Computed values

| crystal | space group | system | theory | remark | mh* (harmonic average over directions) [m_e] |
|---|---|---|---|---|---|
| tetragonal CTe2 (carbon ditelluride) | P42/mnm, no. 136 | at 1.5 GPa | MS2 | doubtful: the gap is so narrow that the bands may be inverted | 0.348 |